Simulation summary

compound & method & d(ad–Pd), shortest, most stable site [angstrom] & height h at the preferred adsorption site, above the top atom of the clean surface [angstrom] & Bader charge at the most stable site [e] & magnitude of the Hirshfeld atomic spin population N↑ − N↓ of the adatom at the minimum-energy site [Bohr magnetons] \\
\hline
individual S atom on the (100) surface of Pd & PBEsol & 2.28 & 1.20 & -0.17 & 0.00 \\